Task: estimate the WC result for cubic iron disilicide (space group Fm-3m, cubic) (biaxial ε_∥ = +3.6%, (001) plane).
Answer: DOS near E_F (about ±0.2 eV) 0.857 states/eV per atom, Fermi velocity averaged over the Fermi surface 4.075 10⁵ m/s, energy relative to the unstrained structure 14.21 meV per atom and average in-plane stress (tensile positive) 5.977 GPa

Q: What does DFT (r2SCAN) give for monoclinic Se3 Sn2 Te1 Zn2 (space group Cm, monoclinic)?
A: The formation energy per atom is -0.5 eV per atom.

Q: What does hybrid DFT (HSE06) give for tetragonal dimanganese arsenide (space group P4/nmm, tetragonal) (+3% axial strain along [100] at fixed cross-section)?
A: The net magnetization is 3.0 Bohr magnetons per atom.

Task: estimate the hybrid DFT (HSE06) result for double perovskite Ba2LuNbO6.
Answer: calculated bandgap energy 4.6 eV